Computed values

MAX-phase niobium gallium carbide / DFT-r2SCAN / heat of formation -0.60 eV atom⁻¹
Bi4Sb6Sr11 (I4/mmm) / r2SCAN+rVV10 / heat of formation -1.12 eV atom⁻¹
B4LaW (Pbam) / DFT-PBEsol / heat of formation -0.50 eV atom⁻¹
B3Re4W2 (Ima2) / r2SCAN+rVV10 / heat of formation -0.25 eV atom⁻¹
Ba4IrLiO12W2 (P4/mmm) / r2SCAN+U / heat of formation -2.60 eV atom⁻¹
Hg3Se7Zn4 (P6_3) / DFT-r2SCAN / heat of formation -0.58 eV atom⁻¹
CaMg2Sb2 (P-3m1) / DFT-r2SCAN / heat of formation -0.89 eV atom⁻¹
PSiTa (P4/nmm) / DFT-r2SCAN / heat of formation -0.66 eV atom⁻¹
CoMnSi4 (C2/m) / DFT-r2SCAN / heat of formation -0.30 eV atom⁻¹
F2NaNb2O4 (P3_221) / DFT-r2SCAN / heat of formation -2.94 eV atom⁻¹
Cs2In2TeS3 (Cm) / r2SCAN+rVV10 / heat of formation -1.07 eV atom⁻¹
CuTeCl5 (C2) / HSE06+D3 / heat of formation -0.64 eV atom⁻¹